At the DFT (r2SCAN) level, Ca3Pt4Si4 (Immm) shows a ρλ along the worst axis of 28.9 ×10⁻¹⁶ Ω m².
According to DFT (r2SCAN), AuCoZr₄ (P4/mcc, tetragonal) has a ρλ along the worst axis of 26.7 ×10⁻¹⁶ Ω m².
According to DFT (r2SCAN), Rh₅SiZr₂ (Pbam, orthorhombic) has a ρλ along the worst axis of 37.0 ×10⁻¹⁶ Ω m².
According to r²SCAN+rVV10, Ag₃BrCl₃ (P2₁/m, monoclinic) has a ρλ along the worst axis of 182 ×10⁻¹⁶ Ω m².
According to r²SCAN+rVV10, AsBa₃Ga (C2/m, monoclinic) has a ρλ along the worst axis of 334 ×10⁻¹⁶ Ω m² and a transport spin polarization of 71 %.
According to DFT (r2SCAN), La2ScIn2 (C2/m) has a ρλ along the worst axis of 86.8 ×10⁻¹⁶ Ω m² and a transport spin polarization of 11 %.
At the DFT (r2SCAN) level, Ir₃Sr₃Zn (Cmcm, orthorhombic) shows a ρλ along the worst axis of 34.0 ×10⁻¹⁶ Ω m² and a transport spin polarization of -14 %.
At the DFT (r2SCAN) level, Ge₂MnTi₂ (P4/mbm, tetragonal) shows a ρλ along the worst axis of 18.5 ×10⁻¹⁶ Ω m² and a transport spin polarization of 23 %.
According to DFT (r2SCAN), NbRh₃V₂ (P4/mmm, tetragonal) has a ρλ along the worst axis of 18.8 ×10⁻¹⁶ Ω m².
According to DFT (r2SCAN), AsSiZr₄ (P4/mcc, tetragonal) has a ρλ along the worst axis of 63.2 ×10⁻¹⁶ Ω m².
According to DFT (r2SCAN), SbTi₄ (Imma, orthorhombic) has a ρλ along the worst axis of 26.5 ×10⁻¹⁶ Ω m² and a transport spin polarization of 45 %.
According to DFT (r2SCAN), O₄OsSr (Pbcm, orthorhombic) has a ρλ along the worst axis of 234 ×10⁻¹⁶ Ω m².
At the DFT (r2SCAN) level, Al₂AuIr₂NiTi₂ (P4̄m2, tetragonal) shows a ρλ along the worst axis of 65.7 ×10⁻¹⁶ Ω m² and a transport spin polarization of -6 %.
According to DFT (r2SCAN), CaN₄Nb₂Ni (Cmcm, orthorhombic) has a ρλ along the worst axis of 68.2 ×10⁻¹⁶ Ω m² and a transport spin polarization of -3 %.
At the r²SCAN+rVV10 level, BaPdAgSb2 (P4/nmm) shows a ρλ along the worst axis of 36.6 ×10⁻¹⁶ Ω m².
At the DFT (r2SCAN) level, Mg8Zn2Ga (C2/m) shows a ρλ along the worst axis of 14.7 ×10⁻¹⁶ Ω m².